Computed values

Compound; Symmetry; System; Theory; Median free path (heat carriers) [nm]; Median speed (heat carriers) [km/s]; Median lifetime (heat carriers) [ps]
AmAsO4; I4_1/a; 300 K; r²SCAN; 56; 2.6; 21
La3AgSnS7; P6_3; 300 K; r²SCAN; 36; 2.2; 16
double perovskite Ba2MnWO6; Fm-3m; at 300 K; r2SCAN+U; 12; 2.5; 5.9
B2 FeCo; -; 600 K; r²SCAN; 26; 3.0; 7.6
Al2S3; R-3c; at 300 K; r²SCAN; 23; 4.0; 5.0
raspite (PbWO4); P2_1/c; 600 K; r²SCAN; 3.2; 1.6; 2.6
ScAlCO; P6_3mc; 600 K; r²SCAN; 21; 5.3; 3.8
SrGeSe2; Pmc2_1; 600 K; r2SCAN+rVV10; 5.9; 1.9; 3.1